Si<sub>2</sub>H<sub>6</sub>(ads) on bare monoclinic-phase HfO<sub>2</sub>(-111), coverage 0.76 per nm², reacted: split into SiH3 (on O) and SiH3 (on Hf), 1 Si-Si bond opened | r2SCAN+rVV10 (remark: not checked against measurements; other products may be lower) | reactive chemisorption energy, gas-phase reference (negative = exothermic): -1.45 eV
H2O2 adsorbed on Si(100)-(2×1), with one F on each dimer atom, coverage 0.85 per nm², reacted: split into 2 × OH (on Si), 1 O-O bond opened | ωB97M-V//r2SCAN+rVV10 (remark: not checked against measurements; other products may be lower) | reactive chemisorption energy, gas-phase reference (negative = exothermic): -6.11 eV
SOCl<sub>2</sub>(ads) on bare monoclinic-phase ZrO<sub>2</sub>(-111), coverage 0.75 per nm², reacted: split into SOCl (on O and Zr) and Cl (on Zr), 1 S-Cl bond opened | RPBE-D3//r2SCAN+rVV10 (remark: not checked against measurements; other products may be lower) | reactive chemisorption energy, gas-phase reference (negative = exothermic): -2.21 eV
HF adsorbed on hydroxylated α-Al<sub>2</sub>O<sub>3</sub>(0001), with 5.1 terminal OH and 5.1 bridging OH per nm², coverage 0.73 per nm², reacted: split into F (on Al) and OH2 (with OH from the surface, unbound), 1 F-H bond opened | HSE06-D3//r2SCAN+rVV10 (remark: not checked against measurements; other products may be lower) | reactive chemisorption energy, gas-phase reference (negative = exothermic): -1.37 eV
atomic N adsorbed on α-cristobalite SiO2(101) with 4.9 single silanols per nm², coverage 0.61 per nm², reacted: NH (with H from the surface, on O) | ωB97M-V//r2SCAN+rVV10 (remark: the same calculation in r2SCAN+rVV10 missed its lab check; other products may be lower) | reactive chemisorption energy, gas-phase reference (negative = exothermic): -1.62 eV
atomic N adsorbed on chlorinated rutile TiO2(110), with 2.6 terminal Cl and 2.6 bridging Cl per nm², coverage 0.87 per nm², reacted: NCl (with Cl from the surface, on Ti) | RPBE-D3//r2SCAN+rVV10 (remark: not checked against measurements; depends on the slab's thickness; other products may be lower) | reactive chemisorption energy, gas-phase reference (negative = exothermic): -2.05 eV
HCl/β-Si<sub>3</sub>N<sub>4</sub>(0001) adsorption system, bare surface, coverage 0.67 per nm², reacted: split into Cl (on Si) and H (on N), 1 Cl-H bond opened | RPBE-D3//r2SCAN+rVV10 (remark: not checked against measurements; the surface is metastable, as it has a lower form; other products may be lower) | reactive chemisorption energy, gas-phase reference (negative = exothermic): -3.26 eV